We ran r2SCAN meta-GGA on ScHfGe2 (Amm2) and found that its ε_2^inter(3 eV) is 15 and its ε_2^inter(5 eV) is 13.
We ran r2SCAN meta-GGA on Mo2V2C3 (#12) and found that its ε_2^inter(3 eV) is 18 and its ε_2^inter(5 eV) is 12.
We ran r2SCAN meta-GGA on alpha-Ti (P63/mmc) and found that its ε_2^inter(0.5 eV) is 31, its ε_2^inter(0.75 eV) is 54, its ε_2^inter(1 eV) is 36, its ε_2^inter(1.25 eV) is 31, its ε_2^inter(1.5 eV) is 31 and its ε_2^inter(2 eV) is 31.
When La2SbTe (#123) is calculated with r2SCAN+rVV10, the ε_2^inter(0.5 eV) is 4.0, the ε_2^inter(0.75 eV) is 2.2, the ε_2^inter(1 eV) is 0.92, the ε_2^inter(1.25 eV) is 1.6, the ε_2^inter(1.5 eV) is 2.9 and the ε_2^inter(2 eV) is 6.0.